Simulation summary

[LAK on r2SCAN geometries] InGaZnO4 quenched into the amorphous state at 270 K ps⁻¹, Zn atom (bonded to 5 O; 2.53 Å from the defect) at an O vacancy holding two H (charge +2; as one H on metal and a hydroxyl; the missing O was bonded to 2 In and 1 Ga; nearest metals Ga at 1.8 Å, In at 2.4 Å, Zn at 2.9 Å, In at 3.0 Å and In at 3.7 Å) (remark: such values missed their lab check; a learned potential made the glass): ⁶⁷Zn quadrupolar coupling constant C_Q = 12.7 MHz
[LAK on r2SCAN geometries] amorphous In-Zn oxide (In:Zn = 1:3), Zn atom (bonded to 4 O and 1 H; to 4 O without the defect; 1.90 Å from the defect) at interstitial H (charge -1; as H on metal; nearest metals Zn at 1.8 Å, Zn at 1.9 Å, In at 2.1 Å, Zn at 2.9 Å and Zn at 3.0 Å) (remark: such values missed their lab check; a learned potential made the glass; usually not the lowest form at this charge; the sign means little, as η is near 1): ⁶⁷Zn quadrupolar coupling constant C_Q = 10.8 MHz
[r2SCAN meta-GGA] amorphous Ga-Zn oxide (Ga:Zn = 1:5), Zn atom (bonded to 4 O at 1.96 to 2.03 Å) (the higher in coupling of 2 such), defect-free, quenched sample 1 (remark: such values missed their lab check; a learned potential made the glass): ⁶⁷Zn quadrupolar coupling constant C_Q = 43.6 MHz, ηQ = 0.06
[r2SCAN meta-GGA] amorphous In-Ga-Zn-O (In:Ga:Zn = 4:2:3), Zn atom (neighbours O at 1.92, 1.94 and 1.96 Å; H at 1.70 Å; nearest metal Ga at 2.95 Å; 1.7 Å from the defect) at an O vacancy holding one H (charge -1; as H on metal; the missing O was bonded to 2 In and 1 Zn; nearest metals In at 1.7 Å, In at 2.1 Å, Zn at 2.1 Å, In at 3.4 Å and In at 3.5 Å) (remark: such values missed their lab check; a learned potential made the glass; metals trap two of the electrons, and in HSE06 such forms are almost never as stable as charge +1): ⁶⁷Zn quadrupolar coupling constant C_Q = 24.6 MHz, ηQ = 0.68
[LAK on r2SCAN geometries] amorphous In-Ga-Zn-O (In:Ga:Zn = 2:1:2), Zn atom (bonded to 4 O; 3.86 Å from the defect) at an O vacancy holding one H (charge -1; as H on metal; the missing O was bonded to 3 In and 1 Ga; nearest metals Ga at 1.6 Å, In at 2.2 Å, In at 2.4 Å, In at 2.5 Å and Ga at 3.4 Å) (remark: such values missed their lab check; a learned potential made the glass; the structure isn't a minimum in HSE06; it may ionize in a larger cell; metals trap two of the electrons, and in HSE06 such forms are almost never as stable as charge +1): ⁶⁷Zn quadrupolar coupling constant C_Q = -32.0 MHz
[LAK on r2SCAN geometries] amorphous In-Ga-Zn-O (In:Ga:Zn = 1:1:4), Zn atom (bonded to 4 O; 3.09 Å from the defect) at an O vacancy (charge +2; the missing O was bonded to 1 In, 1 Ga and 1 Zn; nearest metals In at 2.2 Å, Zn at 2.3 Å, Ga at 2.8 Å, Zn at 3.1 Å and Zn at 3.4 Å) (remark: such values missed their lab check; a learned potential made the glass; the sign means little, as η is near 1): ⁶⁷Zn quadrupolar coupling constant C_Q = 19.4 MHz
[r2SCAN meta-GGA] amorphous In-Ga-Zn oxide (In:Ga:Zn = 3:1:1), Zn atom (bonded to 5 O; 3.97 Å from the defect) at interstitial H (charge -1; as a hydroxyl; nearest metals In at 2.5 Å, Zn at 2.7 Å, In at 2.7 Å, In at 2.8 Å and Zn at 3.1 Å) (remark: such values missed their lab check; a learned potential made the glass; it may ionize in a larger cell; metals trap two of the electrons, and in HSE06 such forms are almost never as stable as charge +1): ⁶⁷Zn quadrupolar coupling constant C_Q = -18.2 MHz, ηQ = 0.75
[HSE06 on r2SCAN geometries] amorphous In-Ga-Zn oxide (In:Ga:Zn = 1:3:2), Zn atom (bonded to 4 O; 3.83 Å from the defect) at an O vacancy holding one H (charge +1; as H on metal; the missing O was bonded to 1 In, 1 Ga and 2 Zn; nearest metals Ga at 1.7 Å, Zn at 2.1 Å, Zn at 2.3 Å, In at 2.8 Å and Ga at 3.5 Å) (remark: such values missed their lab check; a learned potential made the glass): ⁶⁷Zn quadrupolar coupling constant C_Q = 25.7 MHz
[r2SCAN meta-GGA] amorphous In-Ga-Zn-O (In:Ga:Zn = 4:1:1), Zn atom (bonded to 4 O; 3.04 Å from the defect) at an O vacancy (charge +2; the missing O was bonded to 3 In and 1 Ga; nearest metals In at 2.2 Å, Ga at 2.2 Å, In at 2.4 Å, In at 2.7 Å and Zn at 3.0 Å) (remark: such values missed their lab check; a learned potential made the glass; includes a lasting rearrangement of the glass): ⁶⁷Zn quadrupolar coupling constant C_Q = 26.2 MHz, ηQ = 0.89
[LAK on r2SCAN geometries] amorphous indium zinc oxide with an atomic In:Zn ratio of 2:1, Zn atom (bonded to 4 O; 2.59 Å from the defect) at interstitial H (charge +1; as a hydroxyl; nearest metals In at 2.6 Å, Zn at 2.6 Å, In at 2.7 Å, In at 3.1 Å and In at 3.2 Å) (remark: such values missed their lab check; a learned potential made the glass; includes a lasting rearrangement of the glass): ⁶⁷Zn quadrupolar coupling constant C_Q = -20.7 MHz
[HSE06 on r2SCAN geometries] amorphous In-Ga-Zn oxide (In:Ga:Zn = 1:1:2), Zn atom (bonded to 5 O at 1.98 to 2.12 Å), defect-free, quenched sample 6 (remark: such values missed their lab check; a learned potential made the glass): ⁶⁷Zn quadrupolar coupling constant C_Q = 24.4 MHz
[r2SCAN meta-GGA] amorphous indium zinc oxide with an atomic In:Zn ratio of 1:1, Zn atom (bonded to 5 O at 1.98 to 2.32 Å), defect-free quenched configuration #1 (remark: such values missed their lab check; a learned potential made the glass): ⁶⁷Zn quadrupolar coupling constant C_Q = 34.4 MHz, ηQ = 0.47
[LAK on r2SCAN geometries] amorphous Ga-Zn oxide (Ga:Zn = 1:1), Zn atom (bonded to 4 O; 3.70 Å from the defect) at an O vacancy holding one H (charge +1; as H on metal; the missing O was bonded to 2 Ga and 1 Zn; nearest metals Zn at 1.9 Å, Ga at 2.1 Å, Ga at 2.2 Å, Ga at 3.2 Å and Zn at 3.2 Å) (remark: such values missed their lab check; a learned potential made the glass): ⁶⁷Zn quadrupolar coupling constant C_Q = 23.3 MHz
[r2SCAN with semicore states] amorphous In-Ga-Zn-O (In:Ga:Zn = 5:1:6), Zn atom (bonded to 4 O at 2.01 to 2.08 Å), defect-free quenched configuration #2 (remark: such values missed their lab check; a learned potential made the glass): ⁶⁷Zn quadrupolar coupling constant C_Q = 23.0 MHz
[HSE06 on r2SCAN geometries] amorphous In-Ga-Zn-O (In:Ga:Zn = 3:1:2), Zn atom (bonded to 4 O; 3.96 Å from the defect) at an O vacancy (charge 0; the missing O was bonded to 2 In, 1 Ga and 1 Zn; nearest metals Ga at 1.5 Å, In at 1.9 Å, Zn at 2.0 Å, In at 2.6 Å and Ga at 3.0 Å) (remark: such values missed their lab check; a learned potential made the glass): ⁶⁷Zn quadrupolar coupling constant C_Q = 13.4 MHz
[LAK on r2SCAN geometries] amorphous In-Zn oxide (In:Zn = 1:5), Zn atom (bonded to 4 O; 3.00 Å from the defect) at interstitial H (charge -1; as H on metal; nearest metals Zn at 1.7 Å, Zn at 1.7 Å, In at 2.7 Å, In at 3.0 Å and Zn at 3.0 Å) (remark: such values missed their lab check; a learned potential made the glass; usually not the lowest form at this charge): ⁶⁷Zn quadrupolar coupling constant C_Q = 17.6 MHz
[LAK on r2SCAN geometries] amorphous gallium zinc oxide with an atomic Ga:Zn ratio of 2:1, Zn atom (bonded to 4 O; 3.80 Å from the defect) at an O vacancy (charge 0; the missing O was bonded to 1 Ga and 2 Zn; nearest metals Zn at 1.3 Å, Ga at 1.8 Å, Zn at 2.8 Å, Ga at 3.0 Å and Zn at 3.1 Å) (remark: such values missed their lab check; a learned potential made the glass; includes a lasting rearrangement of the glass): ⁶⁷Zn quadrupolar coupling constant C_Q = 17.0 MHz
[r2SCAN meta-GGA] amorphous indium zinc oxide with an atomic In:Zn ratio of 1:2, Zn atom (bonded to 4 O; 3.43 Å from the defect) at interstitial H (charge -1; as a hydroxyl; nearest metals Zn at 2.5 Å, Zn at 2.5 Å, Zn at 2.6 Å, Zn at 2.6 Å and In at 2.7 Å) (remark: such values missed their lab check; a learned potential made the glass; it may ionize in a larger cell; metals trap two of the electrons, and in HSE06 such forms are almost never as stable as charge +1): ⁶⁷Zn quadrupolar coupling constant C_Q = 31.2 MHz, ηQ = 0.39
[LAK on r2SCAN geometries] amorphous In-Ga-Zn-O (In:Ga:Zn = 1:3:6), Zn atom (bonded to 5 O at 1.94 to 2.14 Å), defect-free quenched configuration #1 (remark: such values missed their lab check; a learned potential made the glass): ⁶⁷Zn quadrupolar coupling constant C_Q = 7.8 MHz
[LAK on r2SCAN geometries] amorphous In-Ga-Zn-O (In:Ga:Zn = 5:1:3), Zn atom (bonded to 5 O at 1.98 to 2.35 Å), defect-free quenched configuration #1 (remark: such values missed their lab check; a learned potential made the glass; the sign means little, as η is near 1): ⁶⁷Zn quadrupolar coupling constant C_Q = 18.5 MHz
[LAK on r2SCAN geometries] amorphous In-Ga-Zn-O (In:Ga:Zn = 2:1:3), Zn atom (bonded to 4 O; 3.65 Å from the defect) at an O vacancy holding one H (charge +1; as H on metal; the missing O was bonded to 2 In, 1 Ga and 1 Zn; nearest metals In at 2.1 Å, In at 2.3 Å, Ga at 2.3 Å, Zn at 3.0 Å and Zn at 3.4 Å) (remark: such values missed their lab check; a learned potential made the glass): ⁶⁷Zn quadrupolar coupling constant C_Q = -32.9 MHz